r2SCAN on HSE06 geometries predicts that Ge on Zr's site next to Y on Zr's site in monoclinic ZrO2 (space group P21/c) (charge 0, spin 1/2, about C1 symmetry, nucleus: Zr with 7 O at 2.07 to 2.21 Å, 2.18 Å from the atom with the most spin) (remark: a lower, rearranged state exists; the isotropic part is numerically unsure by about 3 MHz; the isotropic part lacks core polarization; in a test radical the isotropic part was over 25% off the all-electron value) has an isotropic component of the ⁹¹Zr hyperfine tensor of 5.88 MHz.